{"formula": "surface reaction Mo(NH3)Cl4(ads) → Mo(NH2)Cl4(ads) + H(ads) on the Mo/N-terminated (001) plane of β-Mo2N", "xc": "r2SCAN+rVV10//rev-vdW-DF2", "remark": "the same calculation in rev-vdW-DF2 missed its lab check; may include the slab's own magnetism", "activation barrier relative to the adsorbed reactant [eV]": 1.39}
{"formula": "H atom transfer from adsorbed COOH to the Si-terminated Mo5Si3(110) surface, leaving CO2*", "xc": "rev-vdW-DF2", "remark": "this method missed its lab check", "activation barrier relative to the adsorbed reactant [eV]": 0.88}
{"formula": "reaction Mo((CH3)3CN)(N(CH3)2)* → Mo((CH3)3CN)* + N(CH3)2* on Mo(321)", "xc": "rev-vdW-DF2", "remark": "this method missed its lab check; a ligand is bound by another atom than usual", "activation barrier relative to the adsorbed reactant [eV]": 0.86}
{"formula": "C2H6_ad → 2 CH3_ad on Al/Rh-terminated RhAl(110)", "xc": "optB88-vdW//rev-vdW-DF2", "remark": "the same calculation in rev-vdW-DF2 missed its lab check", "activation barrier relative to the adsorbed reactant [eV]": 2.51, "saddle-point energy with respect to the gaseous reactant [eV]": 2.22}
{"formula": "O atom transfer from adsorbed MoO2Br2 to the Si-terminated Mo3Si(110) surface, leaving MoOBr2*", "xc": "r2SCAN+rVV10//rev-vdW-DF2", "remark": "the same calculation in rev-vdW-DF2 missed its lab check; it probably has a faster way to split", "activation barrier relative to the adsorbed reactant [eV]": 0.82, "saddle-point energy with respect to the gaseous reactant [eV]": -2.80}
{"formula": "decomposition of surface-bound CH into carbon and H adatoms on Rh(211)", "xc": "rev-vdW-DF2", "remark": "this method missed its lab check", "activation barrier relative to the adsorbed reactant [eV]": 0.72}
{"formula": "the reaction CH2CHCHO* → CH2CHCO* + H* on Ru(0001)", "xc": "RPBE//rev-vdW-DF2", "activation barrier relative to the adsorbed reactant [eV]": 0.25, "saddle-point energy with respect to the gaseous reactant [eV]": -0.80}
{"formula": "the reaction Al(CH3O)(CH3)2* → Al(CH3O)(CH3)* + CH3* on Al-terminated Al3Ta(110)", "xc": "r2SCAN+rVV10//rev-vdW-DF2", "remark": "the same calculation in rev-vdW-DF2 missed its lab check; only an estimate, as no saddle converged; the top lies below the separated reactants or products", "activation barrier relative to the adsorbed reactant [eV]": 0.15, "saddle-point energy with respect to the gaseous reactant [eV]": -2.09}
{"formula": "ligand-loss step Co(cyclo[C(CHCH3)CHCHCHCH])(ad) → cyclo[C(CHCH3)CHCHCHCH](ad) + Co(ad) on the Al/Co-terminated (110) facet of CoAl", "xc": "optB88-vdW//rev-vdW-DF2", "remark": "the same calculation in rev-vdW-DF2 missed its lab check; the program warned about an electronic state; the barrier may be far too high, as the path may not begin at the reactant's lowest pose", "activation barrier relative to the adsorbed reactant [eV]": 0.88}
{"formula": "NH3_ad → NH2_ad + H_ad on RhSi(011) (MnP-type, Si-terminated, axes b < a < c)", "xc": "rev-vdW-DF2", "remark": "this method missed its lab check", "activation barrier relative to the adsorbed reactant [eV]": 0.83, "saddle-point energy with respect to the gaseous reactant [eV]": -0.34}
{"formula": "surface reaction SiCl3OCH(CH2N(CH3)2)(CH3)(ads) → SiCl2OCH(CH2N(CH3)2)(CH3)(ads) + Cl(ads) on NiSi(111) (Ni/Si termination)", "xc": "r2SCAN+rVV10//rev-vdW-DF2", "remark": "the same calculation in rev-vdW-DF2 missed its lab check; it probably has a faster way to split", "activation barrier relative to the adsorbed reactant [eV]": 1.07, "saddle-point energy with respect to the gaseous reactant [eV]": -0.64}
{"formula": "reaction Ti(CH3C(CH2)CH3)(N(CH3)2)2Cl* → Ti(N(CH3)2)2Cl* + CH3C(CH2)CH3* on Al-terminated γ-TiAl(110)", "xc": "rev-vdW-DF2", "remark": "this method missed its lab check; the program warned about an electronic state", "activation barrier relative to the adsorbed reactant [eV]": 0.56}
{"formula": "the reaction SiHOC(CH3)(CHC(CH3)(O))* → acac* + SiH* on Si-terminated CoSi2(111)", "case": "acac: acetylacetonate", "xc": "RPBE//rev-vdW-DF2", "remark": "the barrier may be too low, as DFT didn't follow the whole path", "activation barrier relative to the adsorbed reactant [eV]": 1.10}
{"formula": "Ta(NH3)F* → Ta(NH2)F* + H* on the N-terminated ε-TaN(10-11) surface", "xc": "RPBE//rev-vdW-DF2", "activation barrier relative to the adsorbed reactant [eV]": 0.69}
{"formula": "dissociation of adsorbed HCO into adsorbed CH and O on Pt(111)", "xc": "optB88-vdW//rev-vdW-DF2", "remark": "the same calculation in rev-vdW-DF2 missed its lab check", "activation barrier relative to the adsorbed reactant [eV]": 2.08}
{"formula": "the reaction SiF2CH3* → CH3* + SiF2* on Si-terminated NbSi2(10-12)", "xc": "optB88-vdW//rev-vdW-DF2", "remark": "the same calculation in rev-vdW-DF2 missed its lab check", "activation barrier relative to the adsorbed reactant [eV]": 0.96}
{"formula": "surface reaction CH3F* → CH3* + F* on the Si-terminated PtSi(011) surface (axes b < a < c)", "xc": "optB88-vdW//rev-vdW-DF2", "remark": "the same calculation in rev-vdW-DF2 missed its lab check", "activation barrier relative to the adsorbed reactant [eV]": 0.34, "saddle-point energy with respect to the gaseous reactant [eV]": 0.08}
{"formula": "CNH(ads) → CN(ads) + H(ads) on Ni-terminated δ-Ni2Si(100) (axes b < a < c)", "xc": "RPBE//rev-vdW-DF2", "activation barrier relative to the adsorbed reactant [eV]": 0.88}
{"formula": "surface dissociation step AlFI2* + * → AlI2* + F* on Al/Ni-terminated NiAl(110)", "xc": "RPBE//rev-vdW-DF2", "remark": "a bond is so stretched that an adsorbate may be little more than its pieces", "activation barrier relative to the adsorbed reactant [eV]": 0.66}
{"formula": "the reaction SiI* → I* + Si* on Si-terminated tetragonal MoSi2(112)", "xc": "RPBE//rev-vdW-DF2", "remark": "the surface itself rearranges", "activation barrier relative to the adsorbed reactant [eV]": 0.11}
{"formula": "surface reaction IrI2* → IrI* + I* on the Si-terminated IrSi(011) surface (axes b < a < c)", "xc": "r2SCAN+rVV10//rev-vdW-DF2", "remark": "the same calculation in rev-vdW-DF2 missed its lab check", "activation barrier relative to the adsorbed reactant [eV]": 0.29}
{"formula": "dissociation of adsorbed SiH2Cl into adsorbed SiHCl and H on Cu(111)", "xc": "r2SCAN+rVV10//rev-vdW-DF2", "remark": "the same calculation in rev-vdW-DF2 missed its lab check", "activation barrier relative to the adsorbed reactant [eV]": 0.33}
{"formula": "the reaction SiCl(CH3)3* → Si(CH3)3* + Cl* on Ni(111)", "xc": "optB88-vdW//rev-vdW-DF2", "remark": "the same calculation in rev-vdW-DF2 missed its lab check", "activation barrier relative to the adsorbed reactant [eV]": 0.76, "saddle-point energy with respect to the gaseous reactant [eV]": 0.07}
{"formula": "CH2NH* → CH2* + NH* on the Sc/Si-terminated ScSi(010) surface (lattice parameters c < a < b)", "xc": "r2SCAN+rVV10//rev-vdW-DF2", "remark": "the same calculation in rev-vdW-DF2 missed its lab check; the program warned about an electronic state", "activation barrier relative to the adsorbed reactant [eV]": 1.58, "saddle-point energy with respect to the gaseous reactant [eV]": -0.30}
{"formula": "reaction Cu(iPr-amd)* → Cu* + iPr-amd* on Al-terminated θ-CuAl2(001) precovered with 6.6 CH3 per nm²", "case": "1.83 nm² cell, iPr-amd: N,N'-diisopropylacetamidinate", "xc": "rev-vdW-DF2", "remark": "this method missed its lab check on clean surfaces' barriers; the surface itself rearranges; the layer rearranges into a higher form than its reference, and a lower one may exist", "activation barrier relative to the adsorbed reactant [eV]": 1.29, "saddle-point energy with respect to the gaseous reactant [eV]": -1.98, "transition-state energy relative to that on the clean surface, both referenced to the gas phase [eV]": 1.71}
{"formula": "breakdown of CHNH2 already adsorbed on iridium (111) into NH2* and CH*", "xc": "rev-vdW-DF2", "remark": "this method missed its lab check", "activation barrier relative to the adsorbed reactant [eV]": 1.09}
{"formula": "reaction Si2H6* → 2 SiH3* on Si-terminated C54-TiSi2(111) precovered with 3.7 N(CH3)2 per nm²", "case": "1.36 nm² cell", "xc": "rev-vdW-DF2", "remark": "this method missed its lab check on clean surfaces' barriers; an adsorbed state may be short-lived; it may split as it lands; the layer rearranges into a higher form than its reference, and a lower one may exist", "activation barrier relative to the adsorbed reactant [eV]": 0.79}
{"formula": "dissociation of adsorbed CH2NH into adsorbed CH2 and NH on the Si-terminated NiSi2(111) surface", "xc": "optB88-vdW//rev-vdW-DF2", "remark": "the same calculation in rev-vdW-DF2 missed its lab check", "activation barrier relative to the adsorbed reactant [eV]": 1.53, "saddle-point energy with respect to the gaseous reactant [eV]": 0.09}
{"formula": "surface dissociation step CHCCHCCH* + * → CHCCHCC* + H* on Al/Ir-terminated IrAl(110)", "xc": "optB88-vdW//rev-vdW-DF2", "remark": "the same calculation in rev-vdW-DF2 missed its lab check; a much lower path may exist", "activation barrier relative to the adsorbed reactant [eV]": 1.23}
{"formula": "loss of a C atom from CH2C* to the Hf/N-terminated HfN(100) surface, leaving CH2* + C*", "xc": "r2SCAN+rVV10//rev-vdW-DF2", "remark": "the same calculation in rev-vdW-DF2 missed its lab check; the program warned about an electronic state; the barrier may be too low, as DFT didn't follow the whole path", "activation barrier relative to the adsorbed reactant [eV]": 1.54}
{"formula": "the reaction SiClI3* → SiClI2* + I* on Si-terminated TiSi(210) (axes b < c < a)", "xc": "optB88-vdW//rev-vdW-DF2", "remark": "the same calculation in rev-vdW-DF2 missed its lab check; an adsorbate has partly split; it probably has a faster way to split", "activation barrier relative to the adsorbed reactant [eV]": 0.19}
{"formula": "reaction Ru(acac)* → Ru(CH3C(O)CC(CH3)O)* + H* on Ru/Si-terminated CsCl-type RuSi(110)", "case": "acac: acetylacetonate", "xc": "optB88-vdW//rev-vdW-DF2", "remark": "the same calculation in rev-vdW-DF2 missed its lab check; the barrier may be too low, as DFT didn't follow the whole path", "activation barrier relative to the adsorbed reactant [eV]": 1.03}